Formula	Space group	Theory	ρ$_{calc}$ [g/cm^3]	Energy above the lowest-energy combination of other phases [meV atom⁻¹]	Atomization energy per atom [eV per atom]	N(E$_F$) [per eV per atom]
Ir$_2$ZrSi	Cmcm, orthorhombic	r2SCAN	13.48	35	7.16	0.56